Simulation summary

Q: What does r²SCAN+rVV10 give for the etch step *ZnBr + HBr(g) → *ZnBr-Br + H (on 1 S), where Br is shared with Zn (HBr splitting its H-Br bond; once the site has reacted with 1 HBr) on clean zb ZnS(110) slab (lateral cell area of 1.22 nm²) (remark: the saddle covers only a later part of the step)?
A: The Bader charge of the reacting Zn atom at the transition state is 1.01 e, the Bader charge of the reacting S atom at the transition state is -0.48 e, the Bader charge of the reacting Br atom at the transition state is -0.62 e and the Bader charge of the reacting H atom at the transition state is 0.06 e.

Q: What does r²SCAN+rVV10 give for the ligand transfer F* + SiF2Cl2 → Cl* + SiF3Cl, which hands Cl to a top Zn atom (originally bonded to 4 F and 1 O) on fluorinated (10-10) facet of wurtzite-phase ZnO carrying 11.9 F per square nanometre (lateral cell area of 1.34 nm²) (remark: the surface is metastable, as it has a lower form)?
A: The Bader charge of the reacting Zn atom at the transition state is 1.41 e, the Bader charge of the reacting F atom at the transition state is -0.87 e, the Bader charge of the reacting Si atom at the transition state is 3.26 e and the Bader charge of the reacting Cl atom at the transition state is -0.65 e.